{"formula": "vitreous SiO2", "case": "one NO molecule", "xc": "PBE0-D3(BJ) on r2SCAN+rVV10 geometries", "remark": "not checked against measurements; a learned potential made the glass; the search can miss sites where the gas takes an electron or reacts", "median E_a for permeation (highest transition state on the easiest route through the glass vs. the free gas, n = 5 cells) [eV]": 0.68, "migration barrier from the lowest-energy site to the highest saddle point on the most favorable path through the glass, median across 5 simulation cells [eV]": 0.94}
{"formula": "bcc molybdenum (001) junction containing 28.5 oxygen atoms per square nanometre at the interface", "case": "bottom-to-top order, close-packed directions parallel", "xc": "LDA + Landauer transport", "remark": "the same calculation in r2SCAN missed its lab check on sharp joins of pure metals; an idealized interface; its magnetic state is unsure; a lower structure may exist", "spin-up resistance-area product [fΩ m²]": 13.7, "spin-down resistance-area product [fΩ m²]": 13.7}
{"formula": "interstitial H near the interface of Hf0.5Zr0.5O2/SiO2 on Si(001)", "case": "2.8 Å into the amorphous SiO2 from interface 3, the second interface of SiO2 with Hf0.5Zr0.5O2, bonded to 1 O at charge +1, bonded to 1 Si at charge -1", "xc": "TASK", "remark": "one site in one model; includes a wider rearrangement of the stack; the same calculation in HSE06 missed its lab check", "thermodynamic transition level ε(+1/-1) relative to the Si valence band maximum [eV]": 0.31}
{"formula": "the gas-phase dissociative electron attachment e⁻ + RhMeCl → RhCl + CH3⁻", "xc": "PBE0-D3(BJ)//ωB97X-D3(BJ)", "remark": "not checked against measurements", "thermodynamic threshold energy at 0 K [eV]": 2.20}
{"formula": "the aqueous oxidation of the Si-H bond of Si(GeH3)2F-H (a cluster model of SiGe) by peracetic acid", "case": "3 further explicit waters, etchant at 1 mol/L, multistep oxidation", "xc": "ωB97M-V/C-PCM//B3LYP-D4", "remark": "this method missed its lab check", "Gibbs free energy of the reactant complex relative to the separated reactants at 25 °C [kJ/mol]": 29.0, "Gibbs free energy of the first transition state (Si-O bond formation and 2 H transfers) relative to the separated reactants at 25 °C [kJ/mol]": 49.8, "Gibbs energy of the addition intermediate at 25 °C measured from the isolated reactants [kJ/mol]": 52.0, "relative Gibbs energy of TS2 at 25 °C (forming H-O, breaking Si-H and O-O, transferring H, separated reactants = 0) [kJ/mol]": 97.0, "Gibbs free energy change from the separated reactants to the product complex at 25 °C [kJ/mol]": -416.0}
{"formula": "beta-trisilicon tetranitride", "sg": "P6_3/m", "case": "Au at the Si position, μ_i = μ_i(pure element) for every species", "xc": "rev-vdW-DF2 with HSE06 band edges", "remark": "not converged with the cell's size; not checked against measurements", "formation energy with the Fermi level at midgap [eV]": 8.65, "most stable charge state with the Fermi level at midgap [e]": -2}
{"formula": "a-Al2O3 (7.2 OH/nm²)", "case": "reaction CH3S* + H* → MeSH at a full inhibitor layer of methanethiol (bound by MeSH + OH* → CH3S* + H2O; 4.5 per nm²), simulation cell cross-section 1.11 nm²", "xc": "HSE06-D3(BJ)//r2SCAN+rVV10", "remark": "r2SCAN+rVV10 missed its lab check on layers' densities and losses; an unconfirmed saddle; one patch of a glass that a learned potential made; the slab has a lower form", "activation energy [eV]": 0.97}
{"formula": "initially bare Si(100), with buckled dimers (p(2×2)), after adsorbing 5.1 HBr per nm²", "case": "1.18 nm² cell", "xc": "r2SCAN+rVV10", "remark": "a rebuilt layer, which a real surface needn't reach; this method missed its lab check on level shifts", "vacuum level shift relative to the unmodified surface, referenced to the electrostatic potential deep in the slab [eV]": 0.30}
{"formula": "Mo at the (21-31) twin boundary in hcp Ru", "case": "substituting for Ru 0.2 Å from the boundary plane, one solute atom per 0.93 nm²", "xc": "r2SCAN meta-GGA", "remark": "this method missed its lab check", "dopant or impurity segregation energy, bulk Ru substitutional site as zero (negative if trapped) [eV]": -0.19}
{"formula": "bare θ-TaN(0001), ending in Ta", "xc": "r2SCAN+rVV10", "remark": "the surface is metastable, as it has a lower form", "vacuum work function [eV]": 5.2}
{"formula": "interstitial H near the interface of SiO2 on the polar faces of 4H-SiC (model 3)", "case": "5.0 Å into the 4H-SiC from interface 1, the Si face, (0001), of 4H-SiC against SiO2, bonded to 1 C + 1 Si at charge +1, bonded to 4 Si at charge -1", "xc": "HSE06 hybrid DFT", "remark": "one site in one model; a metastable level; its depth differs with its charge; this method missed its lab check", "E(0/-1) − E_V in terms of the 4H-SiC valence band edge [eV]": 1.16, "0/-1 transition level below the CBM of 4H-SiC [eV]": 1.97, "E_t − E_v (0/-1), a-SiO2 [eV]": 3.62, "thermodynamic transition level (0/-1), energy below the conduction band minimum of amorphous SiO2 [eV]": 3.86}
{"formula": "LuSi (lutetium monosilicide)", "sg": "Cmcm", "case": "random distribution of lutetium vacancies, concentration 12% on the lutetium sublattice, 6.2 per 100 sites overall", "xc": "r2SCAN on PBEsol geometries", "rough proportion of the projected density of states (PDOS) at the Fermi energy due to lutetium [%]": 85, "rough proportion of the projected density of states (PDOS) at the Fermi energy due to silicon [%]": 15}